DFT results

compound & space group & system & theory & remark & result \\
\hline
In-Zn-O in the amorphous phase (In:Zn at. ratio 1:1) & - & O atom (neighbours Zn at 1.90 Å (which has 4 O), Zn at 1.98 Å (4 O), Zn at 2.00 Å (4 O), In at 2.13 Å (5 O)), defect-free quenched configuration #7, spectral broadening 1 eV, measured ZnO peak used as the energy calibration standard & LAK with a full core hole on r²SCAN geometries & not checked against measurements; a learned potential made the glass & O K-edge XAS peak cross-section (1st of 3 peaks) 0.93 Mb; X-ray absorption cross-section σ at the 2nd of 3 O K-edge peaks 0.99 Mb; maximum cross-section of the 3rd of 3 peaks in the O K-edge absorption spectrum 0.43 Mb \\
homogeneous gas reaction in which Pt(CH$_3$)$_2$(CO) oxidatively adds Cl$_2$ to afford Pt(CH$_3$)$_2$Cl$_2$(CO) & - & - & ωB97X-D3(BJ) & - & Hirshfeld charge q_Pt in reactant 1 0.26 e; Cl-Cl bond length (reacting bond, second reactant) 1.98 Å; MBO(Cl–Cl) for the reacting bond in the second reactant 1.10; q(Cl) (Hirshfeld, reacting atom of reactant 2) 0 e \\
triclinic ordered GeSe$_{0.25}$S$_{0.75}$ & P$\bar{1}$, no. 2 & Pt dopant on a Ge site, ordered alloy, host site 2i (neighbors: 2 × S, 1 × Se, ⟨d⟩ = 2.48 Å) & HSE06 hybrid DFT & a charge may not be stable; a further charge may be stable & max. stable charge state q 1 e \\
the gas-phase protolysis Cu(dmap)2 + HI → Cu(dmap)I + Hdmap & - & Hdmap: 1-dimethylamino-2-propanol, dmap: 1-dimethylamino-2-propoxide & r²SCAN-D4//ωB97X-D3(BJ) & the same calculation in ωB97M-V missed its lab check on transition metals' reaction enthalpies & heat of reaction ΔH at 298 K -28.7 kJ/mol \\